Computed values

We ran optB88-vdW on Si8Ge3C3Sn2 (Pm) (remark: doubtful: it includes the strain energy of another functional's geometry) and found that its mixing enthalpy with respect to R3m Si4C3Sn and R3m Si4Ge3Sn is 161.6 meV/atom.